{"compound": "Hf₀.₅Zr₀.₅O₂:Ge (Pca2₁, Ge on 6.25% of cation sites)", "system": "film orientation (001), -1% biaxial strain, Hf₁₅Zr₁₅Ge₂O₆₄ simulation cell, one quasi-random structure", "method": "LDA", "remark": "not checked against measurements", "lattice constant a [Å]": 5.162, "cell parameter b [Å]": 4.927, "c-axis length [Å]": 5.037}